Simulation summary

We ran r²SCAN on palladium at the Σ5 (001) twist grain boundary in body-centered cubic molybdenum (solute on the most highly compressed Mo site, 0.99 nm² of boundary per solute atom) (remark: this method missed its lab check) and found that its segregation energy from substitutional solution in bulk molybdenum (negative when the solute is bound) is -0.82 eV.